1. tetragonal MgAg₂SiSe₄ in I4̄2m: DFT (r2SCAN) heat of formation -0.6 eV/atom
2. Zn5CdTe5Se in Cm: hybrid DFT (HSE06) heat of formation -0.6 eV/atom
3. orthorhombic Hf₄N₄SO in Cmmm: SevenNet-l3i5 (machine-learned potential) heat of formation -1.9 eV/atom
4. BaSrCaFeSe6 in F-43m: DFT (r2SCAN) heat of formation -1.2 eV/atom
5. tetragonal AuCuIn₂S₄ in I4̄: DFT (r2SCAN) heat of formation -0.5 eV/atom
6. orthorhombic Ti₃Fe₃Ir₃In₂Ga in Imm2: DFT-PBEsol heat of formation -0.5 eV/atom
7. cubic zirconium monosilicide (ZrSi) in F4̄3m: DFT-PBEsol heat of formation 0.5 eV/atom [lab value: ZrSi (phase not stated): formation enthalpy = -155 kJ/mol (298 K)]
8. hexagonal Hf₃NbN₄ in P6̄m2: r2SCAN-L heat of formation -1.7 eV/atom
9. tetragonal Co₂FeSn in P4/mmm: hybrid DFT (HSE06) heat of formation -0.2 eV/atom
10. monoclinic ordered Ga₂Se₀.₅S₁.₅Te in Cm: DFT-PBEsol heat of formation -0.5 eV/atom
11. monoclinic ordered Ca₂SnSe₀.₅S₃.₅ in Pm: MACE-MPA-0 (machine-learned potential) heat of formation -1.4 eV/atom
12. tetragonal ordered Rb₀.₅K₁.₅Po in P4̄m2: DFT-PBEsol heat of formation -0.9 eV/atom
13. monoclinic PdAgO₂ in P2/m: DFT (r2SCAN) heat of formation -0.4 eV/atom
14. trigonal Sn₃Sb₂ in P3̄m1: WC (remark: doubtful: it includes the strain energy of another functional's geometry) heat of formation 0.1 eV/atom
15. cubic Zn₃PbTe₄ in P4̄3m: DFT (r2SCAN) heat of formation -0.4 eV/atom
16. orthorhombic AgAuIn₂Te₄ in Fmm2: PET-MAD-S 1.6+D3(BJ) (machine-learned potential) heat of formation -0.3 eV/atom